Computed values

LDA predicts that InGaNSb (P3m1) (-3% biaxial strain in the (0001) plane) has a volume of 20.3 Å³ per atom.